DFT results

Task: estimate the DFT-LDA result for AgCN (space group R3m, no. 160) ((11$\bar{2}$0) biaxial strain, ε$_{∥}$ = +1%, ε$_{⊥}$ = 0) (remark: doubtful: it relaxed to a cell whose proportions differ from the given one's by over 8%).
Answer: average electron effective mass 0.51 m_e

Q: What does SOGGA11 give for Ti$_{3}$SbO$_{2}$ (space group P$\bar{3}$m1, no. 164) (P = 3 GPa)?
A: The DOS near E$_{F}$ (about ±0.2 eV) is 0.899 states/eV per atom.

Task: estimate the r²SCAN result for Ti$_{4}$CoCu$_{8}$Al$_{3}$ (space group P4/mmm, no. 123) (biaxial ε$_{∥}$ = +0.8%, (001) plane) (remark: doubtful).
Answer: ΔE vs. the undeformed cell 0.724 meV per atom and avg. in-plane stress (+ = tension) 0.991 GPa

Task: estimate the GGA-PBEsol result for Cd$_{3}$SbBr$_{3}$ (space group Pm, no. 6).
Answer: lowest optical-branch frequency at the BZ center (negative for an imaginary mode) 20.55 1/cm

Task: estimate the SCAN result for IrRhGe4 (space group P4/mmm).
Answer: E$_{f}$ -0.39 eV per atom

Q: What does r²SCAN give for LaNd$_{2}$SnO (space group P4/mmm, no. 123) (biaxial ε$_{∥}$ = +2%, (001) plane) (remark: doubtful: the cells may be in different spin or electronic states, so their differences needn't come from the stated change)?
A: The magnetization M is 1.60 μ_B/atom.

Q: What does EAM (force field) give for Pt$_{3}$Pd$_{4}$ (space group R3, no. 146) (remark: without LO-TO splitting)?
A: The highest phonon wavenumber at q = 0 (without LO–TO splitting) is 202 1/cm.

Task: estimate the HSE result for Fe$_{2}$InSe$_{2}$ (space group I4/mmm, no. 139).
Answer: calculated electronic band gap 0.00 eV

Q: What does GGA-PBEsol give for AgAlGeS$_{4}$ (space group I$\bar{4}$, no. 82) (+2% uniaxial strain parallel to [001])?
A: The absorption edge at α = 10 μm⁻¹ is 2.402 eV, the spectral reflectance at 589 nm is 26.20 %, the refractive index at a wavelength of 589 nm is 3.097, the imaginary refractive index (589 nm) is 0.025, the refractive index at a wavelength of 193 nm is 2.239 and the imaginary refractive index (193 nm) is 1.783.

Q: What does GGA-PBEsol give for ordered PtGe$_{0.5}$Si$_{0.5}$ (space group Pmc2$_{1}$, no. 26)?
A: The E$_{f}$ is -0.61 eV per atom.

Task: estimate the rMS-RPBEl result for Tl$_{4}$RuO$_{4}$ (space group C2/m, no. 12) (remark: doubtful: it includes the strain energy of another functional's geometry).
Answer: E$_{f}$ -0.46 eV per atom

Q: What does SCAN give for Cs$_{2}$Ag$_{2}$HfSe$_{4}$ (space group C222, no. 21)?
A: The V/N is 31.6 Å3/atom.

Task: estimate the PET-OMat-S (machine-learned potential) result for NpB$_{2}$Si (space group R$\bar{3}$m, no. 166).
Answer: lowest optical-branch frequency at the BZ center (negative for an imaginary mode) -167.1 1/cm

Q: What does SevenNet-0 (machine-learned potential) give for Sc$_{2}$TiN$_{3}$ (space group Cmcm, no. 63)?
A: The highest zone-center phonon frequency of the computed cell is 499.6 1/cm and the ΔE relative to the I4/mmm configuration is -0.795 meV per atom.

Task: estimate the SG4 result for In3Ga2BN6 (space group P3m1).
Answer: V/N 12.5 Å3/atom

Q: What does PET-OMat-S (machine-learned potential) give for Mn$_{5}$Pt (space group Cmmm, no. 65) (shear strain of +3.38% between the [001] and [100] directions)?
A: The ΔE vs. the undeformed cell is 4.787 meV per atom and the τ$_{shear}$ is 3.603 GPa.

Task: estimate the LDA (VWN) result for PdSe (space group P6$_{3}$/mmc, no. 194).
Answer: DOS near E$_{F}$ (about ±0.2 eV) 0.482 states/eV per atom

Task: estimate the SCAN+rVV10 result for RuNi$_{2}$Pt$_{2}$Pd (space group P4/mmm, no. 123) (biaxial ε$_{∥}$ = +1%, (001) plane).
Answer: DOS near E$_{F}$ (about ±0.2 eV) 1.043 states/eV per atom, spin polarisation in the vicinity of the Fermi level -47.51 % and maximum spin magnetic moment on a single atom 0.911 Bohr magnetons

Task: estimate the PET-OMat-S+D3(BJ) (machine-learned potential) result for Ca$_{2}$PbCl$_{6}$ (space group P$\bar{3}$1m, no. 162) (remark: without LO-TO splitting).
Answer: highest phonon wavenumber at q = 0 (without LO–TO splitting) 236 1/cm

Task: estimate the r2SCAN+D3(BJ) result for C$_{10}$H$_{4}$N$_{2}$S$_{2}$ (space group P2$_{1}$/c, no. 14).
Answer: d$_{min}$(S–first shell) 1.707 Å and largest S–ligand distance in the first coordination shell 1.729 Å

Task: estimate the HSE06+D3 result for C$_{2}$F$_{6}$Hg$_{2}$O$_{6}$S$_{2}$ (space group P$\bar{1}$, no. 2) (P = 1.5 GPa) (remark: doubtful).
Answer: orientationally averaged effective hole mass (harmonic average) 5.088 m_e

Q: What does GGA-PBEsol give for Sc$_{4}$NiAu$_{2}$Ga (space group R$\bar{3}$m, no. 166)?
A: The calculated electronic band gap is 0.00 eV.

Task: estimate the rVV10 result for C$_{10}$F$_{8}$ (space group P2$_{1}$/c, no. 14) (P = 1 GPa) (remark: doubtful).
Answer: orientationally averaged effective hole mass (harmonic average) 6.125 m_e

Task: estimate the r²SCAN result for Al$_{2}$Se$_{3}$ (space group Pna2$_{1}$, no. 33).
Answer: calculated lowest direct bandgap 1.564 eV
As measured, Al2Se3 (defect wurtzite, P63mc) has a band gap of 3.1 eV (300 K).